Simulation summary

- IrAgNi2Al4 (R-3m): DFT (LDA) density of states within about 0.2 eV of the Fermi energy 0.328 states/eV per atom
- TiNb2Ru4Al (R-3m): MS-PBEl density of states within about 0.2 eV of the Fermi energy 0.331 states/eV per atom
- Fe3Pt4Si (I4/mmm): optB86b-vdW density of states within about 0.2 eV of the Fermi energy 0.729 states/eV per atom, spin polarisation in the vicinity of the Fermi level -44.14 %, highest spin magnetic moment among all atomic sites 2.842 μ_B
- TiO (P-62m), +1.5% biaxial strain in the (0001) plane: vdW-DF3-opt1 (remark: doubtful: the average over energy may be far from the value at the Fermi level itself, and can even change the other way) density of states within about 0.2 eV of the Fermi energy 0.153 states/eV per atom
- Ga3AlPSb3 (R3m), +1% biaxial strain parallel to (0001): DFT (LDA) density of states within about 0.2 eV of the Fermi energy 0.048 states/eV per atom
- LaY3Ag2 (P4/mmm), uniaxial strain ∥ [110]: +3.6%: r2SCAN+SOC density of states within about 0.2 eV of the Fermi energy 1.046 states/eV per atom, strain energy per atom 6.500 meV per atom, uniaxial tensile stress (negative in compression) 2.050 GPa
- Pd7PbP2 (I4/mmm), +2.4% biaxial strain in the (001) plane, other dimensions held: rSCAN (remark: doubtful) density of states within about 0.2 eV of the Fermi energy 0.470 states/eV per atom
- AgF2 (Cmce), +0.5% biaxial strain in the (010) plane: optB88-vdW density of states within about 0.2 eV of the Fermi energy 0.573 states/eV per atom
- MnP-type NiGe, [100], [001] shear strain component = +2.4%: DFT-r2SCAN density of states within about 0.2 eV of the Fermi energy 0.302 states/eV per atom, strain energy per atom 2.792 meV per atom, shear stress 2.807 GPa
- Ta2Co3NiSi4 (C222), at the lattice parameters of Hf2Co3NiSi4: MS1 density of states within about 0.2 eV of the Fermi energy 0.645 states/eV per atom
- Ca2Au3P (R-3m): DFT (LDA) density of states within about 0.2 eV of the Fermi energy 0.440 states/eV per atom
- Cu3AsS4 (I-42m), at 3 GPa: DFT-PBEsol density of states within about 0.2 eV of the Fermi energy 0.127 states/eV per atom
- Sc4RhCu2Pb (R-3m), at the lattice parameters of Sc4RhCu2Ga: DFT-r2SCAN density of states within about 0.2 eV of the Fermi energy 0.665 states/eV per atom
- Ti2Co4GeAl (P4/mmm): SCAN density of states within about 0.2 eV of the Fermi energy 0.324 states/eV per atom, spin polarisation in the vicinity of the Fermi level 95.35 %, highest spin magnetic moment among all atomic sites 1.052 μ_B
- LiNiO2 (I41/amd): DFT-PBEsol density of states within about 0.2 eV of the Fermi energy 0.305 states/eV per atom
- Fe7Al (I4/mmm), under biaxial strain of +3.6% in the (001) plane, other dimensions fixed: DFT-HSE06 density of states within about 0.2 eV of the Fermi energy 0.446 states/eV per atom, spin polarisation in the vicinity of the Fermi level -45.10 %, highest spin magnetic moment among all atomic sites 2.973 μ_B
- Au4Zn4Ge (I4/mmm), on the lattice of Au4Ag4Ge: HSE12s density of states within about 0.2 eV of the Fermi energy 0.259 states/eV per atom
- Sc2Rh4ZnAl (P4/mmm): rSCAN density of states within about 0.2 eV of the Fermi energy 0.308 states/eV per atom
- MgCoFe2B (P4/mmm): DFT-PBEsol density of states within about 0.2 eV of the Fermi energy 0.756 states/eV per atom, spin polarisation in the vicinity of the Fermi level -88.82 %, highest spin magnetic moment among all atomic sites 1.700 μ_B
- FeCo2Ni2 (R3m), under biaxial strain of +1.5% in the (0001) plane, other dimensions fixed: DFT-r2SCAN density of states within about 0.2 eV of the Fermi energy 1.023 states/eV per atom, spin polarisation in the vicinity of the Fermi level -74.40 %, highest spin magnetic moment among all atomic sites 2.817 μ_B
- TiOCl (Pmmn): r2SCAN+rVV10 (remark: doubtful: the average over energy may be far from the value at the Fermi level itself, and can even change the other way) density of states within about 0.2 eV of the Fermi energy 0.513 states/eV per atom
- FePtSe (P-3m1), on the lattice of FeNiSe: rev-vdW-DF2 density of states within about 0.2 eV of the Fermi energy 0.871 states/eV per atom, spin polarisation in the vicinity of the Fermi level -1.51 %, highest spin magnetic moment among all atomic sites 1.412 μ_B
- AuCd-type MoPt, under biaxial strain of +3% in the (001) plane, other dimensions fixed: DFT-r2SCAN density of states within about 0.2 eV of the Fermi energy 0.756 states/eV per atom, average electron speed at the Fermi level 3.592 10⁵ m/s, strain energy per atom 56.02 meV per atom, average in-plane stress (tensile positive) 18.04 GPa
- B1 CdSe: SCAN+rVV10 density of states within about 0.2 eV of the Fermi energy 0.234 states/eV per atom, average electron speed at the Fermi level 3.317 10⁵ m/s, energy relative to the NiAs-type phase -34.68 meV per atom